| crystal | case | method | remark | non-radiative electron-capture barrier by Marcus theory, starting from charge state -2 [eV] |
|---|---|---|---|---|
| m-HfO2 | complex of an O vacancy defect and Nb substituting for Hf, on O bonded to 4 Hf at 2.20 Å on average, magnetization 1 μB per cell at charge -2 and 2 μB per cell at charge -3, not the lowest-energy form at charge -3 | r2SCAN | one charge would lose its carrier to a band; from an extrapolated curve; such barriers missed their lab check, and real ones can be far lower | 0.32 |